Simulation summary

[DFT-PBE] GeC3Si6 (Cm): formation enthalpy = 0.30 eV per atom
[PET-OMat-S (machine-learned potential)] Sn₂S₃Te (#6) (remark: doubtful: it includes the strain energy of another functional's geometry): formation enthalpy = -0.25 eV per atom
[SevenNet-l3i5 (machine-learned potential)] MgZnO₂ (#141): formation enthalpy = -2.00 eV per atom
[WC] CoCuGe₂ (#31) (remark: doubtful: it includes the strain energy of another functional's geometry): formation enthalpy = -0.11 eV per atom